Simulation summary

| Crystal | Symmetry | Theory | Alloy formation enthalpy from the P-3m1 parent compounds Ba5Ta4O15 and Ba5Nb4O15 [meV atom⁻¹] |
|---|---|---|---|
| Ba5TaNb3O15 | P3m1, #156 | r2SCAN meta-GGA | -4.380 |